When LiCoPO4 (P21, No. 4) is calculated with r²SCAN+U, the mass density is 3.16 g/cm3.